Simulation summary

Within HSE06, a missing Y atom (v_Y) in C-type Y2O3 (Y site, CN = 6 (O), d_avg = 2.28 Å, M = 0 μB (q = -1), 1 μB (q = -2), metastable at q = -1) (remark: one charge is never the lowest (negative U); a lower electronic state was found; one charge would lose its carrier to a band; the host also self-traps holes; such energies were too low in their lab check) is found to have a vertical optical ionization energy, hole to the valence band, initial charge state -1 of 0.78 eV.
An ordered monolayer of the carboxylic acid C7H6O2 (R-COOH → RCOO* + ½ H2, R = phenyl) on bare Au(111) (3.92 molecules per nm², 2 per cell) was studied in optB88-vdW on rev-vdW-DF2 geometries (remark: this kind of calculation missed its lab check; such changes were mostly too negative; noisy by about 0.05 eV; without the herringbone reconstruction), where its work-function modification Δϕ due to the coating equals -0.99 eV.
Within HSE06 on r²SCAN+rVV10 geometries, sphalerite-type GaN with Mg and Mo occupying 12.5% and 4.17% of the cation sublattice, respectively (zero stress, one Ga40Mg6Mo2N48 special quasirandom structure (SQS)) (remark: not checked against measurements) is found to have an E_VBM − E_VBM(wurtzite), aligned at the anions of 0.18 eV and a conduction band minimum relative to that of the wurtzite phase, anion-aligned of -0.15 eV.
Within r²SCAN+rVV10, a free-standing (001)-cut membrane of rutile-structured GeO2 (P42/mnm) comprising 10 cationic layers ((2×2) cell, 8 H2O(ads)/78 Å² on each side) (remark: not checked against measurements) is found to have an excess energy over bulk rutile (space group P42/mnm) and isolated H2O at 0 K of -104.9 meV per cation.